{"compound": "monoclinic Hf₀.₅Zr₀.₅O₂ (P21/c) alloyed with Ge and Ce at 6.25% and 6.25% of the metal sites, respectively", "system": "0 GPa, Hf₁₄Zr₁₄Ge₂Ce₂O₆₄ quasirandom supercell, single configuration", "method": "HSE06 on r2SCAN+rVV10 geometries", "remark": "not checked against measurements", "computed band gap (counting any defect levels) [eV]": 4.3}
{"compound": "antipolar orthorhombic (Pbca) Hf0.5Zr0.5O2 with Tm on 6.25% of the cation sites and compensating vacancies on 1.56% of the O sites", "system": "stress-free, one quasi-random Hf15Zr15Tm2O63 cell", "method": "r2SCAN+rVV10", "remark": "not checked against measurements; 4f levels left out", "computed band gap (counting any defect levels) [eV]": 3.9}
{"compound": "bilayer of GaSe-type Ga2SeTe (Se-Ga-Ga-Te from the bottom) on ZrSe2 in AbC AbbA stacking", "system": "stacking listed bottom to top, anions in uppercase, layers strained to a common in-plane lattice constant", "method": "HSE06 on r2SCAN+rVV10 geometries", "remark": "not checked against measurements", "computed band gap [eV]": 0.7}
{"compound": "Pca2₁ ZrO₂:N (3.12% anion-site substitution, 1.56% of O sites vacant for charge compensation)", "system": "(111) film, 0% biaxial strain, Zr₃₂O₆₁N₂ supercell, uniform switching with O crossing the cation planes via Pbcm", "method": "HSE06 on r2SCAN+rVV10 geometries", "computed band gap (at the transition state) [eV]": 4.1}